We ran DFT-r2SCAN on Mg3HgS2Se2 [Cm] and found that its mean distance between the magnesium site and the 4 closest atoms is 2.512 Å.
When CdMgSSe [Cm] is calculated with DFT-PBE, the mean distance between the magnesium site and the 4 closest atoms is 2.550 Å.
We ran DFT-PBEsol on Mg2GeSiN4 [Pc] and found that its mean distance between the magnesium site and the 4 closest atoms is 2.089 Å.
When AgMg2InSe4 [Cm] is calculated with DFT-PBE, the mean distance between the magnesium site and the 4 closest atoms is 2.606 Å.
We ran rev-vdW-DF2 on MgGeO2 [C2/m] and found that its mean distance between the magnesium site and the 4 closest atoms is 2.124 Å.
We ran DFT-PBE on HgMg2O3 [Cm] and found that its mean distance between the magnesium site and the 4 closest atoms is 2.006 Å.
We ran DFT-PBE on Mg6SSe5 [Cm] and found that its mean distance between the magnesium site and the 4 closest atoms is 2.573 Å.
We ran DFT-PBEsol on MgSc2ZrO6 [P21/c] and found that its mean distance between the magnesium site and the 4 closest atoms is 2.009 Å.